formula; space group; functional; mean Bader charge (Hf) [e]; mean Bader charge (Zn) [e]; mean Bader charge (As) [e]
Hf6ZnAs2; P-62m; r2SCAN; 0.91; -1.69; -1.89